DFT results

TiTa2VCr5 (P-3m1); r2SCAN; magnetic moment per atom 0.00 Bohr magnetons per atom